PbThO3 [P4/mmm]; r²SCAN; enthalpy of formation: -1.34 eV per atom
MoO3 [Pc]; r²SCAN; clamped-ion permittivity ε_∞ computed with the r2SCAN functional: 5.24 [expt.: MoO3 (Pnma): electronic permittivity = 5.7]
Li₂TlAlS₄ (lithium thallium aluminum sulfide) [#82]; r²SCAN; m_e*: 0.52 m0
Ca-La-In compound CaLaIn₂ [#139]; r²SCAN; net magnetization: 0.00 μ_B/atom
Nb₂PTe₂ [#166]; r2SCAN+rVV10, from the Fermi surface; direction-averaged plasma frequency: 3.45 eV
RbHIBr [#160]; r2SCANh; calculated E_g (direct): 5.29 eV; D_calc: 2.63 g/cm³
AgP₂ (silver phosphide) [#14]; HSE06; enthalpy of formation: -0.05 eV per atom [expt.: formation enthalpy = -11 kcal/mol (298 K)]
K₂PtCl₄ (potassium platinum chloride) [#123]; HSE06; calculated E_g (direct): 3.42 eV
Zr-Zn compound Zr₂Zn [#139]; r²SCAN; net magnetization: 0.00 μ_B/atom
CuSe₃Br [#53]; r2SCAN+rVV10; D_calc: 5.08 g/cm³; energy above the lowest-energy combination of other phases: 13 meV per atom; cohesive energy: 2.92 eV per atom
MgAl [P4/nmm]; PBEsol; ρ(300 K) for 8 nm × 8 nm wire: 10.5 micro-ohm cm
Hf-Pt compound HfPt₂ [#139]; r²SCAN; enthalpy of formation: -1.11 eV per atom
double perovskite TaScBa₂O₆; DD-r2SCANH with spin-orbit coupling; minimum direct energy gap less the fundamental gap with the dielectric-dependent hybrid DD-r²SCANH: 0.00 eV
LuCI [P21/c]; r2SCAN+rVV10; volume: 23.4 A^3/atom
Zr-Nb-Mo compound Zr₂Nb₃Mo [#166]; r²SCAN; volume: 19.7 A^3/atom
Na-Tb-Cd-Pb compound Na₃TbCd₂Pb₂ [#42]; a learned potential, quasi-harmonic to first order, on a structure that the potential relaxed and DFT didn't; average linear thermal expansion coefficient at 300 K (machine-learning potential): 24.9 ×10⁻⁶ K⁻¹; average Grüneisen parameter at 300 K from a machine-learning potential: 1.66; thermal pressure coefficient αK_T at 300 K (MLIP): 2.61 MPa/K; linear thermal expansion coefficient along the a axis at 300 K from a machine-learning potential: 26.2 ×10⁻⁶ K⁻¹; α_b (300 K, MLIP): 28.7 ×10⁻⁶ K⁻¹; thermal expansion coefficient along the c axis at 300 K from a machine-learned potential: 19.8 ×10⁻⁶ K⁻¹